First-principles data

Rh2AgGe in Fm-3m | DFT (PBEsol) | elastic constant C44 16.66 GPa | Poisson's ratio (Hill average) 0.444 | longitudinal speed of sound in a polycrystal 4.632 km/s | transverse speed of sound in a polycrystal 1.472 km/s | elastic Debye temperature 205.2 K
BiTeS in #12, -1% biaxial strain in the (001) plane | PET-OMAD-S (machine-learned potential) | volume 29.2 Å³ per atom